compound; system; method; remark; result
freestanding (001)-oriented monoclinic Hf₀.₅Zr₀.₅O₂ (P21/c) thin film with a thickness of 6 cation layers; hafnium and zirconium occupying alternate planes, 3 H₂O added to each face of the 27 Å² cell; HSE06 on r2SCAN+rVV10 geometries; the same calculation in r2SCAN+rVV10 missed its lab check; "surface energy (mean of both faces, relative to the crystal and free H2O at 0 K) -0.24 J/m2; energy change from the bare film (per H2O taken up, negative if favorable) -0.984 eV"
a free-standing (112) film of 8 cation layers cut from tetragonal (P42/nmc) ZrO2; indexed on a 3.6 × 3.6 × 5.2 Å cell, with 1 × (O replaced by NH) on each face per 37 Å² cell; r2SCAN on r2SCAN+rVV10 geometries; "not checked against measurements; it may have no barrier to the lower form; only metastable"; "surface energy (mean of both faces, relative to the crystal and free NH3 and H2O at 0 K) 2.13 J/m2; energy relative to the bulk monoclinic (P21/c) phase and free NH3 and H2O at 0 K 694.6 meV per cation; energy change from the bare film (per O replaced by NH, taking up NH3 and giving off H2O, negative if favorable) 0.967 eV"